## Tl₃BaInI₆ (#107)
G0W0 with spin-orbit coupling results
calculated band gap: 2.7 eV